Hf3ZrS8 (P-3m1), neutral H interstitial, 36-atom cell, from the pure elements by SevenNet-0+D3(BJ) (machine-learned potential) -> E_f 0.35 eV